Simulation summary

When gaseous InHF (name: fluorohydridoindium) is calculated with B2GP-PLYP-D3(BJ)//ωB97X-D3(BJ) (remark: not checked against measurements), the IP_vert is 8.79 eV, the adiabatic ionisation energy is 7.71 eV, the EA (vertical) is 1.60 eV, the adiabatic electron affinity is 1.96 eV and the anion VDE is 2.17 eV. When gaseous PdCp (name: (cyclopentadienyl)palladium) is calculated with B2GP-PLYP-D3(BJ)//ωB97X-D3(BJ) (remark: not checked against measurements; a structure keeps a stray imaginary mode), the IP_vert is 6.90 eV, the adiabatic ionisation energy is 6.76 eV, the EA (vertical) is 1.13 eV and the AEA with rearrangement upon electron attachment is 1.52 eV.